orthorhombic KNa2AuS2 [Pnnm] / r²SCAN+rVV10 / mean Bader basin volume (K): 20.4 Å³ / mean Bader basin volume (Na): 9.8 Å³ / mean Bader basin volume (Au): 33.6 Å³ / mean Bader basin volume (S): 33.7 Å³
tetragonal BaCaMgSn2 [I-4m2], recoil-free γ-ray resonance absorption by tin-119 / r2SCAN / isomer shift against CaSnO3 or SnO2 (Sn): 1.92 mm/s / quadrupole splitting (Sn): 1.97 mm/s / field gradient Vzz (Sn): -22.3 ×10²¹ V/m² / field gradient's asymmetry (Sn): 0.65